C18H10N2SSe (space group Pmn21) was studied in HSE, where its calculated E$_g$ (direct) equals 2.93 eV and its calculated electronic band gap E$_g$ with SOC included equals 2.90 eV. ScNiRhCu (space group #47) was studied in r²SCAN, where its volume per atom equals 13.6 Å^3/atom. Within r²SCAN, La$_3$NiGa$_8$Al$_2$ (space group #47) is found to have an average Bader charge of La of 1.42 e, an average Bader charge of Ni of -1.70 e, an average Bader charge of Ga of -0.62 e and an average Bader charge of Al of 1.20 e. Sr$_7$SiN$_6$ (space group #60) was studied in r²SCAN, where its energy offset between the first and second valence bands equals 0.00 eV. Within r²SCAN, the 237Np Mössbauer resonance in Np$_3$ZrP$_4$ (space group #65) is found to have a site-averaged isomer shift δ$_{IS}$ (rel. to NpAl$_2$) of 11 mm/s. SrZrRh2 (space group P4/mmm) was studied in r²SCAN, where its Zr 4d electron count per atom (filled states) equals 2.8, its Zr 4d-band center vs. E$_F$ (occupied states) equals -2.90 eV, its Rh 4d electron count per atom (filled states) equals 8.6 and its Rh 4d-band center vs. E$_F$ (occupied states) equals -2.41 eV. Within r²SCAN, Hf2Mn2Al (space group P4/mbm) is found to have a R at λ = 450 nm of 51 %, a R at λ = 550 nm of 56 %, a R at λ = 633 nm of 57 % and a R at λ = 650 nm of 57 %. Cu$_2$CdSiTeS$_3$ (space group #8) was studied in r²SCAN, where its C$_{46}$ equals -1.6 GPa. Within r2SCAN+rVV10, C$_{16}$H$_6$CoN$_{10}$ (space group #14) is found to have a C$_{11}$ of 24.5 GPa, a C$_{12}$ of 11.4 GPa, a C$_{13}$ of 13.4 GPa, a C$_{22}$ of 61.4 GPa, a C$_{23}$ of 12.9 GPa and a C$_{33}$ of 30.5 GPa. Within r2SCAN+rVV10, Sr$_3$OTe$_2$ (space group #15) is found to have an average Bader volume of Sr of 20.3 Å^3, an average Bader volume of O of 19.2 Å^3 and an average Bader volume of Te of 54.5 Å^3. SrIn$_6$Ga$_2$ (space group #123) was studied in r²SCAN, where its absorptive part of the interband relative permittivity at 3 eV equals 11 and its absorptive part of the interband relative permittivity at 5 eV equals 2.0. Within r²SCAN, Ta4ZnSi (space group P4/mcc) is found to have an absorptive part of the interband relative permittivity at 3 eV of 17 and an absorptive part of the interband relative permittivity at 5 eV of 9.3. AlSnSe2 (space group I4/mcm) was studied in r2SCAN+rVV10, where its Al-site V$_{zz}$ equals -0.71 ×10²¹ V/m², its EFG asymmetry (Al) equals 0.00, its magnitude of the Al quadrupole coupling constant equals 2.53 MHz, its frequency of the uppermost Al NQR line equals 0.759 MHz, its Sn-site V$_{zz}$ equals -36.9 ×10²¹ V/m² and its EFG asymmetry (Sn) equals 0.00. GaPuCl$_5$ (space group #15) was studied in HSE, where its calculated band gap equals 0.87 eV. perovskite-type HoRh$_3$B was studied in r²SCAN (remark: 4f moments left out), where its logarithmic volume derivative of the magnetic moment equals 6.90 and its bulk modulus equals 200 GPa. Mg$_{14}$MnAl (space group #187) was studied in r²SCAN, where its ω$_p$ equals 4.77 eV, its root mean square (RMS) electron velocity on the Fermi surface equals 7.17 ×10⁵ m/s, its bulk resistivity × electron mean free path equals 16.6 ×10⁻¹⁶ Ω m², its min. plasma freq. equals 4.40 eV, its plasma frequency along the direction where it is highest equals 4.94 eV and its figure of merit ρλ along the optimal transport axis equals 15.3 ×10⁻¹⁶ Ω m².